{"compound": "bare Rh(111) surface", "system": "C atom (in C8H10O2Ru; bonded to 2 H, C and Ru; one of 2 alike) of the adsorbed product of the step Ru(dmbd)(CO)3 → Ru(dmbd)(CO)2* + CO* (dmbd = 2,3-dimethylbutadiene), adsorbed at a surface density of 1.01 × 10¹⁴ per cm²", "method": "r²SCAN+rVV10", "remark": "the product may have lower forms", "interatomic distance between bonded C and H atoms [Å]": 1.08, "bond distance R(C–C) [Å]": 1.42, "interatomic distance between bonded C and Ru atoms [Å]": 2.21, "vertical distance above the highest heavy atom of the adsorbate-free surface [Å]": 4.3}
{"compound": "C2H2 on am-HfO2 with a surface OH concentration of 6.7×10¹⁴ cm⁻²", "system": "non-dissociative adsorption, θ = 0.84 nm⁻²", "method": "ωB97M-V//r²SCAN+rVV10", "remark": "not checked against measurements; one small patch, and a learned potential made the glass", "ΔE_ads (negative means binding) [eV]": -0.62}
{"compound": "gas-phase reaction SbH2Br → SbH + HBr", "method": "CCSD(T)//PBE0-D3(BJ)", "remark": "not checked against measurements; the products need a change of spin", "single-step enthalpy barrier at 298 K [kJ mol⁻¹]": 213.1}
{"compound": "amorphous InGaZnO4 (cooled at 270 K/ps)", "system": "Ga atom (bonded to 4 O at 1.82 to 1.86 Å), defect-free, quenched sample 6", "method": "HSE06 on r²SCAN geometries", "remark": "such values missed their lab check; a learned potential made the glass", "gallium-71 quadrupolar coupling C_Q [MHz]": 12.2}